## Te3As4 [#12]
rev-vdW-DF2 results
cell parameter a: 6.952 Å
b lattice parameter: 4.014 Å
unit cell dimension c: 26.29 Å

## CoLaSr [#63], (001) slab, 3.9 Å thick film
PBEsol results
E_surf: 0.64 J m⁻²